Task: estimate the SevenNet-l3i5 (machine-learned potential) result for a nanosheet of Bi1 F1 Sr1 Te2.
Answer: enthalpy of formation -1.58 eV atom⁻¹

Q: What does AM05 give for orthorhombic Au1 Hg1 Sn8 (C222, #21)?
A: The enthalpy of formation is -0.09 eV atom⁻¹.

Task: estimate the PBE+U result for rhombohedral Ni1 O12 Pt2 Sr7 (R32, #155).
Answer: enthalpy of formation -2.45 eV atom⁻¹

Q: What does GGA-PBE give for Li6ZnCl8 (Fm-3m)?
A: The enthalpy of formation is -1.70 eV atom⁻¹.